Task: estimate the PET-OMat-S (machine-learned potential) result for ordered Sc0.5Ga0.5N(10-10) (R-3m) (d_slab = 5.4 Å).
Answer: surface energy 1.25 J/m²